DFT results

RPBE-D3//r2SCAN+rVV10 gives AlMe2(OiPr) adsorbed on amorphous SiO2 with 4.1 Si-CH3 per nm² (coverage 0.69 per nm², intact) (remark: not checked against measurements; one small patch, and a learned potential made the glass; counts from the monomer, though the vapour can be largely dimers) an adsorption energy, negative when adsorption is favourable of -0.72 eV.
ωB97M-V//r2SCAN+rVV10 predicts that HCl on amorphous Al2O3 with 7.2 OH/nm² (molecular adsorption, coverage 0.90 nm⁻²) (remark: not checked against measurements; one small patch, and a learned potential made the glass; the surface is metastable, as it has a lower form; at best metastable, as a reacted form is lower in r2SCAN+rVV10) has an adsorption energy, negative when adsorption is favourable of -0.47 eV.
rev-vdW-DF2 predicts that MoCl5 adsorbed on Mo(110) with a precoverage of 3.6 CH3 nm⁻² (periodic surface cell of 1.12 square nanometres) (remark: this method missed its lab check on clean surfaces; a bond is so stretched that an adsorbate may be little more than its pieces; an adsorbed state may be short-lived; it may split as it lands) has a surface binding energy of the adsorbate, Eb (negative if bound) of -6.24 eV and an adsorption energy penalty vs. the clean surface (positive = weaker binding) of 0.09 eV.
r2SCAN+rVV10 predicts that acetone adsorbed on 4H-SiC(0001), with one OH on each top Si atom (molecular adsorption, coverage 1.02 nm⁻²) (remark: not checked against measurements; an idealized termination) has an adsorption energy, negative when adsorption is favourable of -0.45 eV.
rev-vdW-DF2 predicts that H2 adsorbed on Ru(0001) precovered with 2.0 tmm per nm² (1.02 nm² cell, tmm: trimethylenemethane) (remark: this method missed its lab check on clean surfaces) has a surface binding energy of the adsorbate, Eb (negative if bound) of -0.42 eV.
HSE06-D3//r2SCAN+rVV10 predicts that InMe3 adsorbed on hydroxylated anatase TiO2(001), with 4.7 terminal OH per nm² (molecular adsorption, coverage 0.78 nm⁻²) (remark: not checked against measurements; the real surface's reconstruction is left out) has an adsorption energy, negative when adsorption is favourable of -1.06 eV.
RPBE-D3//r2SCAN+rVV10 predicts that MeOH adsorbed on fluorinated monoclinic HfO2(-111), with 18.3 F per nm² (coverage 0.76 per nm², intact) (remark: not checked against measurements; the surface is metastable, as it has a lower form; a bond of the surface opens) has an adsorption energy, negative when adsorption is favourable of -0.87 eV.
rev-vdW-DF2//r2SCAN+rVV10 predicts that acetylacetone (enol) adsorbed on Si(111), with one CH3 on each top Si atom (molecular adsorption, coverage 0.87 nm⁻²) (remark: not checked against measurements) has an adsorption energy, negative when adsorption is favourable of -0.38 eV.
HSE06-D3//r2SCAN+rVV10 predicts that a single Cl atom on β-phase Si3N4(10-10) with surface densities of 4.5 nm⁻² NH2 and 4.5 nm⁻² NH (surface concentration 0.76E14 cm-2) (remark: not checked against measurements) has an adsorption energy, negative when adsorption is favourable of -1.35 eV and an adsorption energy using one-half the total energy of free Cl2 as the zero of -0.04 eV.
ωB97M-V//r2SCAN+rVV10 predicts that AlMe2Cl adsorbed on bare Ge(100), with buckled dimers (p(2×2)) (molecular adsorption, coverage 0.78 nm⁻²) (remark: the same calculation in r2SCAN+rVV10 missed its lab check; counts from the monomer, though the vapour can be largely dimers; at best metastable, as a reacted form is lower in r2SCAN+rVV10) has an adsorption energy, negative when adsorption is favourable of -1.57 eV.
RPA@PBEsol//r2SCAN+rVV10 gives pyridine adsorbed on bare TiN(100) (coverage 0.86 per nm², intact) (remark: not checked against measurements) an adsorption energy, negative when adsorption is favourable of -0.83 eV.
rev-vdW-DF2 gives Rh(CH2CHCH2)3 adsorbed on Rh(111) with a precoverage of 3.2 CH2CHCH2 nm⁻² (periodic surface cell of 1.57 square nanometres) (remark: this method missed its lab check on clean surfaces) a surface binding energy of the adsorbate, Eb (negative if bound) of -0.44 eV.